Li2ZrF6 (space group P-31m); LDA (remark: the highest of several in any direction); wavenumber of the LO mode at the zone centre: 650 cm-1
cadmium silicon phosphide (space group I-42d, No. 122); r²SCANh (remark: the highest of several in any direction); wavenumber of the LO mode at the zone centre: 513 cm-1
kyawthuite (bismuth antimonate); revPBE (remark: the highest of several in any direction); wavenumber of the LO mode at the zone centre: 670 cm-1
α-KLuW; HSE06+D3 (remark: the highest of several in any direction); wavenumber of the LO mode at the zone centre: 979 cm-1
bismuthinite (bismuth(III) sulfide); PBE0 (remark: the highest of several in any direction); wavenumber of the LO mode at the zone centre: 318 cm-1
B1 silver(I) fluoride; revPBE (remark: the same as its TO mode, since it is a metal in this method); wavenumber of the LO mode at the zone centre: 133 cm-1 [experiment: zone-centre LO phonon = 9.6 THz (NaCl structure)]
ZnAl2O4 spinel (space group Fd-3m); r²SCANh (remark: the highest of several); wavenumber of the LO mode at the zone centre: 844 cm-1
chalcopyrite copper iron sulfide; r²SCAN+rVV10 (remark: the highest of several in any direction; with PBEsol+U's ε∞); wavenumber of the LO mode at the zone centre: 390 cm-1